Crystal	Symmetry	Case	Theory	Result
Th$_{5}$PSe$_{4}$	I4/mmm, No. 139	-	derived from the RPA on the volume (on r²SCAN's orbitals)	mass of Th per volume by the RPA 7.54 g/cm³
BeGeP2	I-42d	-	AFQMC on cohesion (against r²SCAN)	correction by AFQMC to the cohesive energy 0.05 eV per atom
SrMg$_{2}$N$_{2}$	P$\bar{3}$m1, No. 164	-	r²SCAN	density 3.80 g/cm³; energy above competing phases -30 meV/atom; cohesive energy 3.83 eV/atom
LiMgSbO$_{4}$	P4$_{1}$22, No. 91	spin-unpolarized	r²SCAN+rVV10	density 4.62 g/cm³; cohesive energy 4.73 eV/atom
PbZrS$_{3}$	Pnma, No. 62	-	HSE06+D3	theoretical least direct gap 1.69 eV; density 5.83 g/cm³; energy above competing phases -24 meV/atom
Ta$_{3}$BeB$_{3}$	Imm2, No. 44	-	r²SCAN	density 13.02 g/cm³; energy above competing phases 20 meV/atom; cohesive energy 7.40 eV/atom; states at Fermi level 0.14 per eV per atom
YTaN2	Pnma	(014) surface	r²SCAN	surface energy 2.01 J/m2
BiSbTe2	P3m1	-	optB86b-vdW	formation energy -0.12 eV/atom